Simulation summary

compound & system & functional & maximum Cl–La–O valence angle [degrees] \\
\hline
gaseous LaCl3(thf) & name: trichloro(tetrahydrofuran)lanthanum & ωB97X-D3(BJ) & 101 \\